Calculated properties

Compound; Space group; System; Functional; Remark; Result
Y8P3Te4Se; R-3m; Lu substituting for Y (next to 3 P and 3 Te), 1 in 16; r²SCAN; -; DOS within ~0.4 eV of EF 0.357 states/eV per atom
hexagonal LaMn₃Ge₂; P6₃/mmc, #194; Cu at the Mn position (7-fold site), doped with 16.7% copper; r²SCAN; doubtful: the cells may be in different spin or electronic states, so their differences needn't come from the stated change; "DOS within ~0.4 eV of EF 0.746 states/eV per atom; near-EF spin polarization -28.77 %; total magnetic moment per cell 16.54 Bohr magnetons"
trigonal Hf₃TiSe₅Te₃; P3m1, #156; Cl at the Se position (site 5 of 5), doped with 20% chlorine; rVV10; -; DOS within ~0.4 eV of EF 0.451 states/eV per atom
monoclinic Pt₂S₂SeTe; P2/m, #10; neutral Te vacancy defect, calculated in a cell of 24 atoms; rVV10; -; DOS within ~0.4 eV of EF 0.299 states/eV per atom